Simulation summary

- (11$\bar{2}$0) AgInSeTe surface in No. 160, 4.4 Å film: DFT (PBEsol) electron affinity χ 4.0 eV
- (001) monoclinic yttria surface, 22.5 Å film: r2SCAN+rVV10 electron affinity χ 1.4 eV [measured: Y2O3 (Ia-3): electron affinity = 1.84 eV]
- (101) BaGaSbF surface in No. 129, 8.3 Å film: DFT (PBEsol) electron affinity χ 3.5 eV
- (010) Li$_{2}$CaI$_{4}$ surface in No. 12, 11.4 Å film: hybrid DFT (HSE06) electron affinity χ 2.2 eV
- (110) CaBiO$_{2}$I surface in No. 63, 10.5 Å film: r2SCAN+rVV10 electron affinity χ 1.9 eV
- Pb4SnS5 in C2/m, (010) surface, 4.1 Å film: N12-SX electron affinity χ 2.7 eV
- (0001) magnesium boron nitride surface in No. 176, 8.9 Å film: r2SCAN+D4 electron affinity χ 2.5 eV
- (110) Rb$_{2}$AgRhCl$_{6}$ surface in No. 225, 10.5 Å film: DFT (PBEsol) electron affinity χ 5.7 eV
- (11$\bar{2}$0) ZnAlAsS surface in No. 160, 5.9 Å film: DFT (PBEsol) electron affinity χ 4.5 eV
- (110) ZrPbO$_{4}$ surface in No. 109, 4.9 Å film: DFT (PBEsol) electron affinity χ 6.4 eV
- SbSeCl in No. 166, atomically thin sheet, 5 layers: r2SCAN+D3(BJ) (remark: doubtful) electron affinity χ 5.4 eV
- (100) calcium orthostannate surface in No. 55, 11.5 Å film: hybrid DFT (HSE06) electron affinity χ 3.5 eV